DFT results

Crystal  Symmetry  Case  Functional  Remark  Result
Mg6Rh2Pd  P-3m1  Zn substituting for Mg (next to 3 Mg, 1 Pd and 3 Rh), 1 in 24  MACE-MPA-0 (machine-learned potential)  -  substitution energy -0.11 eV
PtSiS  Pca21  (100) surface, 8.6 Å film  WC  -  ionization potential 4.96 eV
WTaAs₃  C2/m, No. 12  -  HSE06  -  computed band gap 0.00 eV
(0 0 1) RbReO₄ surface  I4₁/a, No. 88  d_slab = 16.2 Å  AM05  -  electron affinity 3.13 eV
BaPdO3  C2/m  (100) surface, 19.5 Å film  MS0  doubtful: it includes the strain energy of another functional's geometry  surface energy 0.44 J/m²
Sn₂TaSe₆  R3̄, No. 148  -  LDA  -  density of states within about 0.4 eV of the Fermi level 0.387 states/eV per atom
In₄GaAlN₆  P3, No. 143  neutral vacancy on the In sublattice (site 1 of 2), supercell size: 36 atoms  HSE06  -  computed widest gap near the Fermi level 0.768 eV; computed gap between filled and empty levels 0.768 eV; net spin moment of the cell 3 μB; largest spin moment on one atom 0.684 μB
LaMnF5  C2/c  Fe substituting for Mn, 1 in 4  r2SCAN  not the ground state  net spin moment of the cell 19 μB; largest spin moment on one atom 4.380 μB
Pd₂AuZn₃  P4/mmm, No. 123  -  PBEsol  -  density of states within about 0.4 eV of the Fermi level 0.289 states/eV per atom
MgMo₂Si₂  P4/mbm, No. 127  W at the Mo position, substitution level 1/12  LDA  -  density of states within about 0.4 eV of the Fermi level 0.262 states/eV per atom
Mg3Y3CuZnGa  P3  neutral Ga-on-Y antisite, 27-atom cell  r2SCAN  -  mean outward shift of the defect site's first shell of neighbours -0.022 Å; largest shift of a host atom 0.170 Å
CsAlH2  Cmcm  (100) surface, 14.8 Å film  HSE06  -  distance between the film's outermost nuclei 14.31 Å; shortest distance between two atoms 1.659 Å